G0W0+BSE predicts that SnSi5N8 (space group I-4) (on the lattice of GeSi5N8) has a binding energy of the lowest direct exciton of 0.451 eV, an energy of the lowest bright exciton of 5.037 eV and a refractive index at 589 nm with excitons of 2.241.
HSE06+BSE predicts that CBrN (space group I4mm) (P = 4 GPa) has a binding energy of the lowest direct exciton of 1.486 eV, an energy of the lowest bright exciton of 4.585 eV and a refractive index at 589 nm with excitons of 1.901.
HSE06+BSE predicts that NaScAs<sub>2</sub>O<sub>7</sub> (space group C2) (+2% (001) biaxial strain) has a binding energy of the lowest direct exciton of 1.054 eV, an energy of the lowest bright exciton of 4.677 eV and a refractive index at 589 nm with excitons of 1.882.
HSE06+BSE gives GeF4 (space group C2/c) a binding energy of the lowest direct exciton of 3.876 eV, an energy of the lowest bright exciton of 5.155 eV and a refractive index at 589 nm with excitons of 1.413.
G0W0+BSE gives hexagonal LiO (space group P6<sub>3</sub>/mmc) (-4.5% (10-10) biaxial strain) a binding energy of the lowest direct exciton of 2.543 eV, an energy of the lowest bright exciton of 6.423 eV and a refractive index at 589 nm with excitons of 1.623.
G0W0+BSE predicts that C<sub>3</sub>H<sub>5</sub>N<sub>9</sub> (space group P-1) ((001) in-plane biaxial strain of +3%, no out-of-plane cell relaxation) has a binding energy of the lowest direct exciton of 1.884 eV, an energy of the lowest bright exciton of 5.775 eV and a refractive index at 589 nm with excitons of 1.615.
HSE06+BSE predicts that alpha-quartz SiO<sub>2</sub> (applied [0001]–[11-20] shear of +3%) has a binding energy of the lowest direct exciton of 1.234 eV and a refractive index at 589 nm with excitons of 1.595. Experimentally, unstrained SiO2 (quartz, P3121) has a refractive index of 1.55 (rounded). Experimentally, unstrained SiO2 (α-quartz, P3121) has an exciton binding energy of 0.6 eV (single crystal, approximate, absorption edge minus first exciton peak).
HSE06+BSE gives Sc<sub>2</sub>VAsO<sub>8</sub> (space group I-4) a binding energy of the lowest direct exciton of 1.109 eV, a reflectance at 589 nm of 14.92 % and a refractive index at 589 nm of 2.259.
HSE06+BSE predicts that AlCl3 (aluminium trichloride) (space group R-3) has a binding energy of the lowest direct exciton of 1.764 eV, an energy of the lowest bright exciton of 5.879 eV and a refractive index at 589 nm with excitons of 1.920. Experiment gives AlCl3 (hexagonal) a refractive index of 1.56 (at 589 nm).
HSE06+BSE gives ScAgS2O8 (space group C2/m) a binding energy of the lowest direct exciton of 1.731 eV, a reflectance at 589 nm of 7.310 % and a refractive index at 589 nm of 1.741.
HSE06+BSE gives H<sub>4</sub>MnO<sub>2</sub>F<sub>2</sub> (space group C2/m) (constrained to the H<sub>4</sub>CuO<sub>2</sub>F<sub>2</sub> lattice) a binding energy of the lowest direct exciton of 1.196 eV, a reflectance at 589 nm of 4.378 % and a refractive index at 589 nm of 1.529.
HSE06+BSE gives yavapaiite-type SrGeP<sub>2</sub>O<sub>8</sub> (space group C2/m) (-2.4% (001) biaxial strain) a binding energy of the lowest direct exciton of 1.169 eV, a reflectance at 589 nm of 7.522 % and a refractive index at 589 nm of 1.756.